Calculated properties

Within SCAN, ScPtAg (space group I4mm, No. 107) is found to have a density of electronic states g(E) within roughly 0.2 eV on either side of the Fermi level of 0.470 states/eV per atom and an avg. Fermi velocity v_F of 4.966 10⁵ m/s.
Within sX-LDA, RhAg2Zn4 (space group I4/mmm) is found to have a density of electronic states g(E) within roughly 0.2 eV on either side of the Fermi level of 0.243 states/eV per atom.